| formula | case | theory | remark | C_Q(¹⁷O) [MHz] |
|---|---|---|---|---|
| InGaZnO₄ with an amorphous structure | O atom (bonded to 2 In, 1 Ga and 1 Zn; 2.65 Å from the defect) at interstitial H (charge +1; as a hydroxyl; nearest metals Zn at 2.5 Å, Zn at 2.5 Å, In at 2.6 Å, In at 2.8 Å and In at 3.1 Å) | HSE06 on r2SCAN geometries | such values missed their lab check; a learned potential made the glass; includes a lasting rearrangement of the glass | -3.41 |